DFT (PBEsol) run on Al2PtLi (Fm-3m), (331) surface finished: E_vac − EF = 3.77 eV